First-principles data

* TaTiC in R3m, #160: DFT-r2SCAN density 9.869 g/cm³, mean distance to the nearest neighbour 2.133 Å, lattice constant a 6.116 Å, lattice constant c 15.01 Å, mean distance from the Ta site to its 3 nearest neighbours 2.177 Å